Calculations on an O atom (bonded to 1 In, 1 Ga and 1 Zn; to 1 In, 1 Ga and 2 Zn without the defect; 3.36 Å from the defect) at interstitial H (charge -1; as a hydroxyl; nearest metals Ga at 2.5 Å, Zn at 2.6 Å, Zn at 2.7 Å, In at 2.7 Å and Zn at 2.8 Å) in amorphous InGaZnO4 cooled from the melt at 270 K/ps with HSE06 on r2SCAN geometries (remark: such values missed their lab check; a learned potential made the glass; it may ionize in a larger cell; metals trap two of the electrons, and in HSE06 such forms are almost never as stable as charge +1; includes a lasting rearrangement of the glass) yield a C_Q(¹⁷O) of 4.18 MHz.